{"formula": "ILaTl", "case": "Ra-on-La substitution (RaLa) in a sheet, 1 out of 8", "xc": "r²SCAN+D3(BJ)", "remark": "doubtful: the moment doesn't fit the electron count, so bands are partly filled on this k-mesh", "total spin magnetic moment of the cell [μB]": 0.508, "maximum site-projected spin moment [μB]": 0.029}